DFT results

## InAl$_{2}$P$_{3}$ (I$\bar{4}$m2, no. 119), under uniaxial strain of +2% in the [001] direction
PBEsol results
theoretical E$_{g}$^dir: 1.716 eV